Calculated properties

With DFT-r2SCAN, we obtain for S on P's site next to interstitial H in zinc-blende InP (space group F-43m) (charge 0, atom: P with 4 In at 2.53 to 2.57 Å, 3.1 Å from the defect) a net Bader charge on P in the ground state of -0.81 e and a Bader charge difference Δq of P (defective minus pristine crystal) of 0.01 e.

Calculations on O-deficient orthorhombic Pca2_1 ZrO2 with uncompensated vacancies on 3.12% of the O sites (lattice-matched to the (111) plane of the polar phase at -2% biaxial strain, in its own lowest-energy orientation, Zr32O62 supercell) with HSE06 on r2SCAN+rVV10 geometries (remark: not checked against measurements) yield a top of the occupied states relative to that of the polar orthorhombic Pca2_1 film, anion-aligned of 0.00 eV and a conduction-band-minimum shift from the polar Pca21 film's value, anion-aligned of 0.00 eV.

With DD-r2SCAN, we obtain for a substitutional nitrogen impurity at the oxygen site (N_O) in rock-salt MgO (total magnetic moment 1 μB for q = 0 and 0 μB for q = -1) an E(-1/0) - E_VBM of 3.68 eV and an E_CBM - E(-1/0) of 4.94 eV.

With r2SCAN+rVV10, we obtain for Al2O3 (amorphous, initially bare) after HCl adsorption to a surface coverage of 14.4 per square nanometer (surface unit cell of 1.11 nm²) (remark: a rebuilt layer, which a real surface needn't reach; one patch of a glass that a learned potential made) a ΔE_vac vs. the unmodified surface (referenced to the potential deep in the slab) of 1.70 eV.

Calculations on an O atom (bonded to 1 In and 3 Zn; 3.01 Å from the defect) at an O vacancy holding one H (charge +1; as H on metal; the missing O was bonded to 1 In and 3 Zn; nearest metals In at 2.0 Å, Zn at 2.1 Å, Zn at 2.3 Å, Zn at 3.1 Å and Zn at 3.2 Å) in amorphous In-Zn mixed oxide with a molar In-to-Zn ratio of 1:5 with HSE06 on r2SCAN geometries (remark: such values missed their lab check; a learned potential made the glass) yield a ¹⁷O quadrupolar coupling constant C_Q of -1.86 MHz.

Calculations on a metal with a share of the trapped electrons at an O vacancy holding one H (charge -1; with two electrons trapped on metals) in amorphous In-Ga oxide (In:Ga = 2:1) with LAK on r2SCAN geometries (remark: such values missed their lab check; a learned potential made the glass; most sites may ionize in a larger cell; some sites aren't minima in HSE06; some sites include a lasting rearrangement of the glass; most sites are probably less stable than at charge +1) yield a gallium-71 quadrupolar coupling magnitude C_Q averaged across 16 sites where the atom is gallium of 18.6 MHz, a magnitude of the weakest ⁷¹Ga NMR quadrupolar coupling C_Q among 16 such Ga sites of 9.9 MHz, a maximum magnitude of C_Q(⁷¹Ga) over 16 such Ga sites of 31.1 MHz, a ⁷¹Ga NMR C_Q magnitude spread (1σ, 16 sites where that atom is Ga) of 5.7 MHz, a mean ⁷¹Ga NQCC magnitude C_Q, averaged over the 11 sites bonded to 3 O of 19.2 MHz and a mean ⁷¹Ga NQCC magnitude C_Q, averaged over the 4 sites bonded to 4 O of 18.1 MHz.

Calculations on HBr adsorbed on bare Ru(10-10) (coverage 1.09 per nm², intact) with rev-vdW-DF2 (remark: at best metastable, as a reacted form is lower in r2SCAN+rVV10) yield a shortest Br(adsorbate)-Ru(surface) bond length of 2.68 angstrom.

Calculations on the surface reaction CH3OH_ads → CH3_ads + OH_ads on Mo(110) with a Cl precoverage of 5.3 × 10¹⁴ atoms/cm² (1.12 nm² surface supercell) with r2SCAN+rVV10//rev-vdW-DF2 (remark: the same calculation in rev-vdW-DF2 missed its lab check on clean surfaces' barriers; a structure isn't fully relaxed; a lower path, on which other bonds change too, may exist) yield an activation energy from the adsorbed reactant of 1.23 eV, a TS energy vs. gas-phase reactant of 0.44 eV and a ΔETS relative to the clean surface (gas-phase reference for both) of 0.26 eV.

Calculations on the ligand redistribution MoF6(g) + GeH4(g) → MoHF5(g) + GeH3F(g) with CCSD(T)//ωB97X-D3(BJ) (remark: not checked against measurements) yield a ΔrH(298 K) of 59.1 kJ mol⁻¹.

Calculations on an O vacancy with Mg in place of Hf beside it near the interface of amorphous HfO2 on amorphous SiO2 (0.3 Å deep in a-HfO2, measured from interface 1) with TASK (remark: one site in one model; a metastable level in HSE06; the glass itself may hold the carrier; the same calculation in HSE06 missed its lab check) yield an ε(0/-1) − E_VBM, a-HfO2 of 4.97 eV.

With r2SCAN-D4//rev-vdW-DF2, we obtain for the sublimation 1/2 Ga2(C4H7O3)2(Me)4(s) → GaC6H13O3(g) (C4H7O3 has SMILES COC(=O)C(C)[O-]) (molecular crystal, P21, Z = 2 (primitive cell)) (remark: the same calculation in rev-vdW-DF2 missed its lab check on differences between like compounds) a ΔE_sub (static, no vibrations) of 118.1 kJ mol⁻¹ and a Δ_subH at 298 K of 112.0 kJ mol⁻¹.

With r2SCAN ΔSCF on r2SCAN+rVV10 geometries, we obtain for a C atom (bonded to 2 H, C and S) of intact adsorbed EtSH on bare zinc-blende ZnS(110) (areal coverage of 0.82 per square nanometer) (remark: not checked against measurements) a C 1s binding energy shift referenced to C bonded to 2 H, C and S in gaseous ethanethiol of -0.42 eV, an initial-state part of the C 1s shift (relative to C bonded to 2 H, C and S in gaseous EtSH) of 1.08 eV and a final-state (screening) part of the C 1s shift (relative to C bonded to 2 H, C and S in gaseous EtSH) of -1.50 eV.

With r2SCAN+rVV10, we obtain for the etch step (*Ge)2(*GeH)GeBr + HF(g) → (*Ge)2GeBrF + *GeH2 (HF breaking the Ge-Ge dimer bond) on Ge(100)-(2×1):H with one H per dimer atom (1.28 nm² supercell) (remark: this method missed its lab check on barriers) an intrinsic activation barrier (referenced to the adsorbed reactants) of 1.57 eV, an energy of the transition state with respect to the infinitely separated reactants of 1.20 eV and a reverse barrier of 1.59 eV.

With DFT-HSE06, we obtain for Mg on Si's site next to Ti on Si's site in β-Si3N4 (space group P63/m) (charge -1, spin 1/2, about C1 symmetry, nucleus: Si with 4 N at 1.72 to 1.74 Å, 1.74 Å from the atom with the most spin, the higher in isotropic coupling's size of 2 such) a Voronoi spin population of the atom of 0.003 electrons, a s-orbital spin population in the atom's PAW sphere of -0.003 electrons, a spin-up minus spin-down p occupation in the atom's PAW sphere of -0.007 electrons and a Nd↑ − Nd↓ in the atom's PAW sphere of 0.007 electrons.

With HSE06 on r2SCAN geometries, we obtain for an O atom (bonded to 1 In and 3 Zn; 1.62 Å from the defect) at interstitial H (charge -1; as a hydroxyl; nearest metals Zn at 2.2 Å, Zn at 2.4 Å, Zn at 2.5 Å, Zn at 2.5 Å and Zn at 2.6 Å) in amorphous In-Zn mixed oxide with a molar In-to-Zn ratio of 1:2 (remark: such values missed their lab check; a learned potential made the glass; it may ionize in a larger cell; metals trap two of the electrons, and in HSE06 such forms are almost never as stable as charge +1; includes a lasting rearrangement of the glass) a ¹⁷O quadrupolar coupling constant C_Q of -2.78 MHz.

With RPBE//r2SCAN+rVV10, we obtain for the etch reaction CuCl2(s) + SMe2(g) → CuCl2(SMe2)(g) of bulk CuCl2 (space group C2/m) (remark: only r2SCAN+rVV10 has a lab check's verdict) an overall ΔE per removed atom of -0.31 eV.